LDA predicts that the (110) surface of MoSi2-type Ti2Pd (I4/mmm, No. 139) (d_slab = 8.8 Å) has a density of states within about 0.2 eV of the Fermi level of 1.401 states/eV per atom. SevenNet-0 (machine-learned potential) gives ordered Al0.5Ga1.5NAs (Fmm2, No. 42) an energy of mixing from Ga2NAs and Al2NAs in the P-4m2 structure of -4.891 meV/atom. GGA-PBEsol predicts that rocksalt TbTe (remark: doubtful: the cell may not be fully relaxed) has a lattice constant a of 6.148 Å, a density of 8.188 g/cm³, a mean distance to the nearest neighbour of 3.074 Å and a mean distance from Tb to its 6 nearest neighbours of 3.074 Å. Measurements on it find a = 6.102 Å (NaCl type). r2SCAN+rVV10 gives Be3ZnSTe3 (R3m, No. 160) (remark: doubtful) a mean electron mass of 0.32 electron masses. WC gives V2NbBC2 (P3m1, No. 156) a density of states within about 0.4 eV of the Fermi level of 0.512 states/eV per atom. GGA-PBEsol predicts that the (11-20) surface of MgInAlO4 (R3m, No. 160) (d_slab = 8.2 Å) has a mean distance to the nearest neighbour of 1.914 Å, a distance between the film's outermost nuclei of 6.857 Å and a shortest distance between two atoms of 1.775 Å. BLYP gives the (11-20) surface of AlGaMgO4 (R3m, No. 160) (d_slab = 7.9 Å) an ionization potential of 5.51 eV. GGA-PBE predicts that a neutral Si-on-Ge antisite in GeSiCSn (P3m1, No. 156) (36-site supercell) has a density of states within about 0.4 eV of the Fermi level of 0.086 states/eV per atom. GGA-PBE predicts that BaSr5GaBiO2 (P4/mmm, No. 123) has a volume of 28.5 Å³ per atom. PET-MAD-S 1.6+D3(BJ) (machine-learned potential) predicts that InAl3Ga2N6 (P1, No. 1) has an energy of formation of -1.08 eV per atom. GGA-PBEsol gives FeMo2 (P-3m1) a net moment of 0.82 μB per atom. r²SCAN gives the (001) surface of MnAu2 (I4/mmm, No. 139) (d_slab = 4.3 Å) a net moment of 1.56 μB per atom. GGA-PBE gives a neutral vacant Rh site in B20 RhSi (32-atom supercell, Si-rich conditions) (remark: doubtful) a defect formation energy of 0.19 eV. r2SCAN+D4 gives the (11-20) surface of NaBiSSe (R3m, No. 160) (d_slab = 4.1 Å) an electron affinity of 2.59 eV. GGA-PBEsol predicts that the (110) surface of orthorhombic tridymite (SiO2) (C2221, No. 20) (d_slab = 4.4 Å) has a surface energy of 0.55 J/m². In experiments on SiO2 (amorphous), the mean surface energy is 0.26 J/m² (siloxane (Si-O-Si) surface). revPBE gives the (100) surface of Nb2WMo2 (C2/m, No. 12) (d_slab = 19.5 Å) a work function of 3.05 eV.